cubic wolfram (Im-3m), Zn randomly substituted for W, 12.0 defects per 100 lattice sites by DFT (PBEsol) -> typical nearest-neighbour Zn–Zn separation 2.93 Å, typical distance d(Zn–W) to the closest W atom 2.71 Å, typical nearest-neighbour W–W separation 2.67 Å
cubic elemental rhodium (Fm-3m), Zn randomly substituted for Rh, 5.8 defects per 100 lattice sites by DFT (PBEsol) -> typical nearest-neighbour Zn–Zn separation 3.41 Å, typical distance d(Zn–Rh) to the closest Rh atom 2.66 Å, typical nearest-neighbour Rh–Rh separation 2.65 Å